Simulation summary

Crystal & System & Functional & Remark & Energy relative to the polar orthorhombic Pca2_1 phase [meV per formula unit] \\
\hline
antipolar Pbca ZrO$_2$ co-doped with 3.12% La and 3.12% Al on the cation sublattice and charge-compensated by 1.56% vacancies on the O sublattice & stress-free, one quasi-random Zr30LaAlO63 cell & LDA & not checked against measurements & -17.3 \\
antipolar Pbca-Hf$_{0.5}$Zr$_{0.5}$O$_2$ with 9.38% of the host cations replaced by germanium & stress-free, one quasi-random Zr15Hf14Ge3O64 cell & HSE06 on r2SCAN+rVV10 geometries & not checked against measurements & 48.5 \\
antipolar orthorhombic (Pbca) HfO2 with Si on 12.5% of the cation sites, with the dopants filling adjacent cation planes in turn, normal to the polar phase's a axis & stress-free, Hf28Si4O64 cell & r2SCAN & not checked against measurements & 50.2 \\
antipolar orthorhombic (Pbca) ZrO2 with La on 6.25% of the cation sites and Nb on 6.25% of the cation sites & stress-free, one quasi-random Zr28La2Nb2O64 cell & r2SCAN+rVV10 & not checked against measurements & -12.7 \\
antipolar Pbca Hf$_{0.5}$Zr$_{0.5}$O$_2$ co-doped with 12.5% Al and 6.25% Si on the cation sublattice and charge-compensated by 3.12% vacancies on the O sublattice & stress-free, one quasi-random Hf13Zr13Al4Si2O62 cell & r2SCAN & not checked against measurements; the polar phase is strongly distorted & -14.0 \\
antipolar Pbca-ZrO$_2$ with 3.12% of the host cations replaced by carbon & stress-free, one quasi-random Zr31CO64 cell & r2SCAN & not checked against measurements & -6.5 \\
monoclinic (P21/c) ZrO2 with Lu on 12.5% of the cation sites and Nb on 12.5% of the cation sites & stress-free, one quasi-random Zr24Lu4Nb4O64 cell & HSE06 on r2SCAN+rVV10 geometries & not checked against measurements & -47.1 \\
antipolar orthorhombic (Pbca) HfO2 with Si on 3.12% of the cation sites and uncompensated vacancies on 1.56% of the O sites & stress-free, one quasi-random Hf31SiO63 cell & HSE06 on r2SCAN+rVV10 geometries & not checked against measurements & -9.8 \\
antipolar Pbca-HfO$_2$ with 3.12% of the host cations replaced by indium and 3.12% by tantalum & stress-free, one quasi-random Hf30InTaO64 cell & LDA & not checked against measurements & -19.0 \\
Ca-doped Pbcn HfO$_2$ (3.12 cat.% Ca) with compensating O vacancies on 1.56% of O sites & stress-free, one quasi-random Hf31CaO63 cell & r2SCAN & not checked against measurements & 43.6 \\
monoclinic ZrO$_2$ (P21/c) alloyed with Ca and Mo at 3.12% and 3.12% of the metal sites, respectively & stress-free, one quasi-random Zr30CaMoO64 cell & r2SCAN & not checked against measurements & -43.3 \\
tetragonal (P42/nmc) Hf0.5Zr0.5O2 with Y on 6.25% of the cation sites, Ti on 3.12% of the cation sites and compensating vacancies on 1.56% of the O sites & stress-free, one quasi-random Zr15Hf14Y2TiO63 cell & r2SCAN+rVV10 & this method missed its lab check & 6.7 \\
tetragonal (P42/nmc) HfO2 with La on 3.12% of the cation sites, Al on 3.12% of the cation sites and compensating vacancies on 1.56% of the O sites & stress-free, one quasi-random Hf30LaAlO63 cell & HSE06 on r2SCAN+rVV10 geometries & the same calculation in r2SCAN+rVV10 missed its lab check; the tetragonal cell is distorted, and is tetragonal only on average & 5.8 \\
Pbca HfO$_2$ doped with 3.12% Sn on the cation sublattice plus 3.12% uncompensated vacancies on the O sublattice & stress-free, one quasi-random Hf31SnO62 cell & r2SCAN+rVV10 & not checked against measurements & -9.4 \\
ZrO$_2$, tetragonal, S.G. P42/nmc, cation sites 3.12% Al and 3.12% Ta & stress-free, one quasi-random Zr30AlTaO64 cell & PBEsol & the same calculation in r2SCAN+rVV10 missed its lab check & 14.3 \\
antipolar orthorhombic (Pbca) Hf0.5Zr0.5O2 with Mn on 9.38% of the cation sites and compensating vacancies on 4.69% of the O sites & stress-free, one quasi-random Zr15Hf14Mn3O61 cell & r2SCAN & not checked against measurements & -13.3 \\